Simulation summary

amorphous Ga-Zn mixed oxide with a molar Ga-to-Zn ratio of 1:5, O atom (bonded to 5 Zn; 2.87 Å from the defect) at an O vacancy (charge 0; the missing O was bonded to 4 Zn; nearest metals Zn at 1.5 Å, Zn at 1.7 Å, Zn at 2.4 Å, Zn at 2.9 Å and Zn at 3.0 Å)
functional: DFT-r2SCAN
remark: such values missed their lab check; a learned potential made the glass; includes a lasting rearrangement of the glass
¹⁷O quadrupole coupling C_Q (eQV_zz/h): -3.17 MHz
electric-field-gradient (EFG) asymmetry η: 0.82

amorphous Ga-Zn oxide (Ga:Zn = 1:2), O atom (bonded to 1 Ga and 3 Zn; 3.16 Å from the defect) at an O vacancy holding two H (charge 0; as two H on metals; the missing O was bonded to 4 Zn; nearest metals Zn at 1.6 Å, Zn at 1.8 Å, Zn at 2.3 Å, Zn at 2.6 Å and Zn at 3.4 Å)
functional: LAK on r2SCAN geometries
remark: such values missed their lab check; a learned potential made the glass
¹⁷O quadrupole coupling C_Q (eQV_zz/h): 3.12 MHz

amorphous In-Ga oxide (In:Ga = 3:1), O atom (bonded to 3 In; 3.05 Å from the defect) at an O vacancy (charge +2; the missing O was bonded to 3 In and 1 Ga; nearest metals In at 2.2 Å, Ga at 2.2 Å, In at 2.3 Å, In at 2.5 Å and In at 3.3 Å)
functional: HSE06 on r2SCAN geometries
remark: such values missed their lab check; a learned potential made the glass; the structure isn't a minimum in HSE06
¹⁷O quadrupole coupling C_Q (eQV_zz/h): 4.47 MHz

amorphous Ga-Zn mixed oxide with a molar Ga-to-Zn ratio of 2:1, O atom (bonded to 2 Ga and 1 Zn; 3.15 Å from the defect) at an O vacancy holding one H (charge -1; as H on metal; the missing O was bonded to 3 Ga; nearest metals Ga at 1.5 Å, Ga at 1.7 Å, Ga at 2.1 Å, Zn at 3.6 Å and Ga at 3.6 Å)
functional: DFT-r2SCAN
remark: such values missed their lab check; a learned potential made the glass; metals trap two of the electrons
¹⁷O quadrupole coupling C_Q (eQV_zz/h): 5.36 MHz
electric-field-gradient (EFG) asymmetry η: 0.43

amorphous InGaZnO_x (In/Ga/Zn molar ratio 1/3/2), O atom (bonded to 2 Ga and 1 Zn at 1.83 to 1.92 Å) (the lower in coupling of 2 such), quenched, defect-free, sample ID 8
functional: DFT-r2SCAN
remark: such values missed their lab check; a learned potential made the glass
¹⁷O quadrupole coupling C_Q (eQV_zz/h): 5.47 MHz
electric-field-gradient (EFG) asymmetry η: 0.50

amorphous In-Ga-Zn oxide (In:Ga:Zn = 5:1:6), O atom (bonded to 3 In and 1 Zn; 3.25 Å from the defect) at an O vacancy holding two H (charge +2; as one H on metal and a hydroxyl; the missing O was bonded to 1 In and 2 Zn; nearest metals Zn at 1.9 Å, Zn at 2.0 Å, In at 2.2 Å, Zn at 2.7 Å and Zn at 3.1 Å)
functional: HSE06 on r2SCAN geometries
remark: such values missed their lab check; a learned potential made the glass
¹⁷O quadrupole coupling C_Q (eQV_zz/h): 3.23 MHz

amorphous InGaZnO_x (In/Ga/Zn molar ratio 1/4/1), O atom (bonded to 3 Ga at 1.86 to 1.89 Å), quenched, defect-free, sample ID 4
functional: HSE06 on r2SCAN geometries
remark: such values missed their lab check; a learned potential made the glass
¹⁷O quadrupole coupling C_Q (eQV_zz/h): 5.88 MHz

amorphous InGaZnO_x (In/Ga/Zn molar ratio 5/1/3), O atom (bonded to 2 In and 2 Zn; 2.88 Å from the defect) at an O vacancy with one H 3.8 Å away (charge -1; as H on metal; the missing O was bonded to 1 Ga and 2 Zn; the metals nearest to the vacant site are In at 1.6 Å, In at 1.8 Å, Zn at 1.9 Å, Zn at 3.5 Å and In at 3.6 Å)
functional: LAK on r2SCAN geometries
remark: such values missed their lab check; a learned potential made the glass; it may ionize in a larger cell; metals trap two of the electrons, and in HSE06 such forms are almost never as stable as charge +1
¹⁷O quadrupole coupling C_Q (eQV_zz/h): 1.80 MHz

amorphous In-Ga mixed oxide with a molar In-to-Ga ratio of 1:1, O atom (bonded to 3 Ga; 2.99 Å from the defect) at an O vacancy with one H 2.1 Å away (charge -1; as H on metal; the missing O was bonded to 1 In and 2 Ga; the metals nearest to the vacant site are Ga at 1.4 Å, In at 1.7 Å, Ga at 2.5 Å, Ga at 3.4 Å and Ga at 3.4 Å)
functional: HSE06 on r2SCAN geometries
remark: such values missed their lab check; a learned potential made the glass; the structure isn't a minimum in HSE06; metals trap two of the electrons, and in HSE06 such forms are almost never as stable as charge +1
¹⁷O quadrupole coupling C_Q (eQV_zz/h): 6.60 MHz

amorphous In-Zn mixed oxide with a molar In-to-Zn ratio of 2:1, O atom (bonded to 1 In and 2 Zn; to 2 In and 2 Zn without the defect; 2.91 Å from the defect) at an O vacancy (charge +2; the missing O was bonded to 3 In; nearest metals In at 2.0 Å, In at 2.3 Å, Zn at 3.3 Å, In at 3.3 Å and In at 3.6 Å)
functional: DFT-r2SCAN
remark: such values missed their lab check; a learned potential made the glass; the structure isn't a minimum in HSE06; includes a lasting rearrangement of the glass
¹⁷O quadrupole coupling C_Q (eQV_zz/h): 4.55 MHz
electric-field-gradient (EFG) asymmetry η: 0.62

amorphous InGaZnO_x (In/Ga/Zn molar ratio 2/1/3), O atom (bonded to 1 In, 2 Ga and 1 Zn at 1.90 to 2.32 Å), quenched, defect-free, sample ID 7
functional: HSE06 on r2SCAN geometries
remark: such values missed their lab check; a learned potential made the glass
¹⁷O quadrupole coupling C_Q (eQV_zz/h): -1.53 MHz

amorphous In-Ga-Zn oxide (In:Ga:Zn = 2:3:1), O atom (of a hydroxyl; neighbours In at 2.11 Å (which has 5 O), In at 2.46 Å (6 O), In at 2.51 Å (5 O); H at 0.977 Å; 0.98 Å from the defect) at interstitial H (charge -1; as a hydroxyl; nearest metals In at 2.6 Å, Ga at 2.8 Å, In at 2.9 Å, Ga at 3.0 Å and In at 3.1 Å)
functional: DFT-r2SCAN
remark: such values missed their lab check; a learned potential made the glass; metals trap two of the electrons, and in HSE06 such forms are almost never as stable as charge +1; includes a lasting rearrangement of the glass; the sign means little, as η is near 1
¹⁷O quadrupole coupling C_Q (eQV_zz/h): -5.16 MHz
electric-field-gradient (EFG) asymmetry η: 0.99

amorphous In-Ga-Zn oxide (In:Ga:Zn = 1:3:6), O atom (bonded to 1 Ga and 3 Zn; 2.83 Å from the defect) at an O vacancy (charge +2; the missing O was bonded to 1 Ga and 2 Zn; nearest metals Zn at 2.3 Å, Zn at 2.4 Å, Ga at 2.5 Å, Zn at 2.9 Å and Ga at 3.0 Å)
functional: DFT-r2SCAN
remark: such values missed their lab check; a learned potential made the glass
¹⁷O quadrupole coupling C_Q (eQV_zz/h): -2.58 MHz
electric-field-gradient (EFG) asymmetry η: 0.86

amorphous In-Zn oxide (In:Zn = 1:2), O atom (bonded to 2 In and 1 Zn at 1.89 to 2.09 Å), defect-free, quenched sample 5
functional: HSE06 on r2SCAN geometries
remark: such values missed their lab check; a learned potential made the glass
¹⁷O quadrupole coupling C_Q (eQV_zz/h): 4.88 MHz

amorphous In-Ga mixed oxide with a molar In-to-Ga ratio of 1:5, O atom (bonded to 1 In and 2 Ga; 2.86 Å from the defect) at an O vacancy (charge +2; the missing O was bonded to 1 In and 2 Ga; nearest metals Ga at 2.2 Å, Ga at 2.4 Å, Ga at 2.8 Å, Ga at 2.8 Å and In at 2.9 Å)
functional: HSE06 on r2SCAN geometries
remark: such values missed their lab check; a learned potential made the glass; the sign means little, as η is near 1
¹⁷O quadrupole coupling C_Q (eQV_zz/h): 4.88 MHz

amorphous InGaZnO_x (In/Ga/Zn molar ratio 3/2/1), O atom (bonded to 3 In and 1 Ga; 2.68 Å from the defect) at an O vacancy holding two H (charge +2; as one H on metal and a hydroxyl; the missing O was bonded to 3 In and 1 Ga; nearest metals In at 2.1 Å, In at 2.2 Å, Ga at 2.4 Å, In at 2.4 Å and Ga at 3.7 Å)
functional: LAK on r2SCAN geometries
remark: such values missed their lab check; a learned potential made the glass
¹⁷O quadrupole coupling C_Q (eQV_zz/h): 2.45 MHz

amorphous In-Zn mixed oxide with a molar In-to-Zn ratio of 5:1, O atom (bonded to 3 In and 1 Zn; to 2 In and 1 Zn without the defect; 3.17 Å from the defect) at interstitial H (charge -1; as a hydroxyl; nearest metals Zn at 2.4 Å, Zn at 2.4 Å, Zn at 2.5 Å, In at 2.5 Å and In at 3.1 Å)
functional: HSE06 on r2SCAN geometries
remark: such values missed their lab check; a learned potential made the glass; metals trap two of the electrons, and in HSE06 such forms are almost never as stable as charge +1; includes a lasting rearrangement of the glass
¹⁷O quadrupole coupling C_Q (eQV_zz/h): -1.89 MHz

amorphous In-Zn mixed oxide with a molar In-to-Zn ratio of 1:3, O atom (bonded to 1 In and 2 Zn; to 1 In and 3 Zn without the defect; 3.62 Å from the defect) at an O vacancy (charge +2; the missing O was bonded to 4 Zn; nearest metals Zn at 1.5 Å, Zn at 1.9 Å, Zn at 2.8 Å, Zn at 2.9 Å and Zn at 3.0 Å)
functional: DFT-r2SCAN
remark: such values missed their lab check; a learned potential made the glass; includes a lasting rearrangement of the glass; the sign means little, as η is near 1
¹⁷O quadrupole coupling C_Q (eQV_zz/h): -3.59 MHz
electric-field-gradient (EFG) asymmetry η: 0.92

amorphous-phase In₂O₃, O atom (bonded to 4 In at 2.08 to 2.28 Å) (the lower in coupling of 2 such), quenched, defect-free, sample ID 7
functional: DFT-r2SCAN
remark: such values missed their lab check; a learned potential made the glass; the sign means little, as η is near 1
¹⁷O quadrupole coupling C_Q (eQV_zz/h): -2.17 MHz
electric-field-gradient (EFG) asymmetry η: 0.93

amorphous Ga-Zn mixed oxide with a molar Ga-to-Zn ratio of 5:1, O atom (bonded to 2 Ga and 2 Zn; 3.89 Å from the defect) at an O vacancy (charge 0; the missing O was bonded to 3 Ga; nearest metals Ga at 1.5 Å, Ga at 1.6 Å, Ga at 2.3 Å, Ga at 3.4 Å and Ga at 3.4 Å)
functional: LAK on r2SCAN geometries
remark: such values missed their lab check; a learned potential made the glass
¹⁷O quadrupole coupling C_Q (eQV_zz/h): 2.82 MHz

amorphous InGaZnO_x (In/Ga/Zn molar ratio 2/1/2), O atom (neighbours Zn at 1.88 Å (which has 4 O), Zn at 1.88 Å (4 O), In at 2.03 Å (5 O); 2.48 Å from the defect) at interstitial H (charge -1; as H on metal; nearest metals In at 1.8 Å, In at 2.0 Å, Zn at 2.4 Å, Zn at 2.7 Å and In at 3.2 Å)
functional: LAK on r2SCAN geometries
remark: such values missed their lab check; a learned potential made the glass; usually not the lowest form at this charge
¹⁷O quadrupole coupling C_Q (eQV_zz/h): 4.19 MHz
electric-field-gradient (EFG) asymmetry η: 0.68

amorphous Ga-Zn mixed oxide with a molar Ga-to-Zn ratio of 1:1, O atom (neighbours Ga at 1.88 Å (which has 4 O), Ga at 1.89 Å (4 O), Zn at 1.99 Å (4 O); 2.38 Å from the defect) at an O vacancy holding one H (charge +1; as H on metal; the missing O was bonded to 2 Ga and 2 Zn; nearest metals Ga at 1.8 Å, Ga at 2.1 Å, Zn at 2.4 Å, Zn at 2.4 Å and Zn at 3.5 Å)
functional: DFT-r2SCAN
remark: such values missed their lab check; a learned potential made the glass
¹⁷O quadrupole coupling C_Q (eQV_zz/h): 6.13 MHz
electric-field-gradient (EFG) asymmetry η: 0.22

amorphous In-Ga mixed oxide with a molar In-to-Ga ratio of 1:2, O atom (bonded to 1 In and 2 Ga; 3.13 Å from the defect) at an O vacancy (charge +2; the missing O was bonded to 2 In and 1 Ga; nearest metals Ga at 2.1 Å, In at 2.2 Å, In at 2.4 Å, Ga at 2.9 Å and Ga at 3.4 Å)
functional: DFT-r2SCAN
remark: such values missed their lab check; a learned potential made the glass
¹⁷O quadrupole coupling C_Q (eQV_zz/h): 4.67 MHz
electric-field-gradient (EFG) asymmetry η: 0.25

amorphous InGaZnO_x (In/Ga/Zn molar ratio 1/1/2), O atom (bonded to 2 In and 2 Zn; 3.05 Å from the defect) at an O vacancy holding one H (charge -1; as H on metal; the missing O was bonded to 1 In, 1 Ga and 2 Zn; nearest metals In at 1.7 Å, Zn at 2.1 Å, Zn at 2.2 Å, Ga at 2.6 Å and Ga at 3.5 Å)
functional: HSE06 on r2SCAN geometries
remark: such values missed their lab check; a learned potential made the glass; metals trap two of the electrons, and in HSE06 such forms are almost never as stable as charge +1
¹⁷O quadrupole coupling C_Q (eQV_zz/h): -1.75 MHz